According to PBEsol on HSE06 geometries, N<sub>C</sub>–S<sub>C</sub> in 4H-SiC (4H polytype, charge 0, spin 1/2, on the hexagonal site of C and the quasi-cubic site of C, about Cs symmetry, nucleus: Si with 4 C at 1.88 to 1.90 Å, 2.75 Å from the atom with the most spin, mean of 2 alike) (remark: probably depends on the cell's size) has a net unpaired spin inside the atomic Voronoi polyhedron of 0.050 electrons.
According to r2SCAN on HSE06 geometries, F<sub>O</sub>–In<sub>Hf</sub> in monoclinic HfO<sub>2</sub> [P2<sub>1</sub>/c] (charge +1, spin 1/2, on the O site with 3 Hf at a mean 2.08 Å, about C1 symmetry, nucleus: Hf with 7 O at 2.04 to 2.20 Å, 2.14 Å from the atom with the most spin) has a net unpaired spin inside the atomic Voronoi polyhedron of -0.016 electrons.